{"compound": "PdCuAgO2", "space_group": "P2", "method": "r2SCAN", "total magnetic moment per atom [μB/atom]": 0.00}
{"compound": "RhY2Si2", "space_group": "C2/m", "method": "r2SCAN", "total magnetic moment per atom [μB/atom]": 0.00}
{"compound": "Nb4SbS8", "space_group": "Pmma", "method": "r2SCAN+rVV10", "total magnetic moment per atom [μB/atom]": 0.00}
{"compound": "NH4CuF3 (ammonium trifluorocuprate(II))", "space_group": "Fdd2", "method": "r2SCAN+rVV10", "total magnetic moment per atom [μB/atom]": 0.00}
{"compound": "BiGaO5C", "space_group": "Pnma", "method": "r2SCAN+rVV10", "total magnetic moment per atom [μB/atom]": 0.00}
{"compound": "P2ON2F2", "space_group": "Fdd2", "method": "r2SCAN", "total magnetic moment per atom [μB/atom]": 0.00}
{"compound": "Al2FeTa", "space_group": "C2/m", "method": "r2SCAN", "total magnetic moment per atom [μB/atom]": 0.00}
{"compound": "MnNiO3", "space_group": "C2/m", "method": "r2SCAN", "total magnetic moment per atom [μB/atom]": 0.20, "lab value": "MnNiO3 (R-3): saturation moment per atom 0.152 μB (0 K)"}
{"compound": "CsK4GeO3N2H3", "space_group": "P1", "method": "r2SCAN", "total magnetic moment per atom [μB/atom]": 0.00}
{"compound": "Gd3Ni2Pb", "space_group": "P-3m1", "method": "r2SCAN", "remark": "the magnetic order is undecided", "total magnetic moment per atom [μB/atom]": 3.62}
{"compound": "BePdCo", "space_group": "I4mm", "method": "r2SCAN", "total magnetic moment per atom [μB/atom]": 0.56}
{"compound": "Cu3Cr3Nb4", "space_group": "P4/mmm", "method": "r2SCAN", "remark": "the magnetic order is undecided", "total magnetic moment per atom [μB/atom]": 0.28}